Computed values

With r²SCAN, we obtain for perovskite NaMoO₃ a theoretical band gap of 0.00 eV. With PBE, we obtain for V₃Ga in Cmmm, no. 65 (remark: doubtful) a density of states within about 0.2 eV of the Fermi level of 1.197 states/eV per atom.